Zr2Sn (I4/mcm), spin-orbit: if heavy | Ziman's formula (on r2SCAN's electron-phonon coupling, with PBEsol's spin-orbit correction) | (1/ρ)(dρ/dT) of the phonon-limited resistivity at room temperature in r2SCAN with any SOC correction: 0.355 % per K
WP (tungsten phosphide) (P63/mmc) | Ziman's formula (on r2SCAN's electron-phonon coupling, with PBEsol's spin-orbit correction) | (1/ρ)(dρ/dT) of the phonon-limited resistivity at room temperature in r2SCAN with any SOC correction: 0.363 % per K
BaSrAu3 (Cmcm) | Ziman's formula (on r2SCAN's electron-phonon coupling, with PBEsol's spin-orbit correction) | (1/ρ)(dρ/dT) of the phonon-limited resistivity at room temperature in r2SCAN with any SOC correction: 0.339 % per K
Ir3In3Ge4 (Im-3m), spin-orbit: if heavy | Ziman's formula (on r2SCAN's electron-phonon coupling, with PBEsol's spin-orbit correction) | (1/ρ)(dρ/dT) of the phonon-limited resistivity at room temperature in r2SCAN with any SOC correction: 0.355 % per K
TaMo3 (P4/mmm), spin-orbit: if heavy | Ziman's formula (on r2SCAN's electron-phonon coupling, with PBEsol's spin-orbit correction) | (1/ρ)(dρ/dT) of the phonon-limited resistivity at room temperature in r2SCAN with any SOC correction: 0.381 % per K
RhIrAs (F-43m), spin-orbit: if heavy | Ziman's formula (on r2SCAN's electron-phonon coupling, with PBEsol's spin-orbit correction) | (1/ρ)(dρ/dT) of the phonon-limited resistivity at room temperature in r2SCAN with any SOC correction: 0.360 % per K
Y3Sb2Te (Immm), spin-orbit: if heavy | Ziman's formula (on r2SCAN's electron-phonon coupling, with PBEsol's spin-orbit correction) | (1/ρ)(dρ/dT) of the phonon-limited resistivity at room temperature in r2SCAN with any SOC correction: 0.354 % per K